DFT results

Crystal & Space group & System & Theory & Remark & Result & observed \\
\hline
HfMoO5 & C2 & at 4 GPa & PBE & - & cell volume per atom 12 Å3/atom & - \\
zirconium aluminum carbide (Zr$_4$Al$_3$C$_6$) & #194 & -1.5% uniaxial strain along [0001] & PBEsol & - & cell volume per atom 12 Å3/atom & - \\
Ti2CS2 & I4/mmm & at 8 GPa & PBE+D3(BJ) & doubtful & D(E) averaged from about 0.2 eV below to about 0.2 eV above E$_F$ 0.297 states/eV per atom & - \\
W$_2$Se$_3$Te & #156 & +2% biaxial strain in the (0001) plane & rev-vdW-DF2 & - & cell volume per atom 22 Å3/atom & - \\
Al$_2$PSb & #160 & at 2 GPa & PBE & without LO-TO splitting & top zone-centre optical mode 420 cm-1 & - \\
tantalum niobium carbide (Ta$_2$NbC$_3$) & #174 & - & PET-OMat-S (machine-learned potential) & - & elastic tensor component C$_{44}$ 122.4 GPa; ν (Hill average) 0.293; longitudinal wave speed c$_L$ in a polycrystal 6.110 km/s; polycrystalline shear wave velocity 3.305 km/s; θ$_D$ from elastic constants 475.5 K & - \\
chromium phosphide (Cr$_3$P) & #121 & -3% biaxial strain in the (110) plane & PBE & - & lattice parameter along the a axis 9.021 Å; cell length c 4.350 Å; crystallographic density D$_x$ 7.026 g/cc; ⟨d$_{NN}$⟩ 2.263 Å; minimum first-shell distance around Cr 2.217 Å; maximum first-shell bond length around chromium 2.961 Å & unstrained Cr3P (tetragonal, I-4): density = 6.1 g/cm³ \\
MnGeSeTe & #160 & - & MACE-MPA-0 (machine-learned potential) & not the ground state & lowest optical phonon frequency at Γ (imaginary shown as negative) 59.59 cm-1 & - \\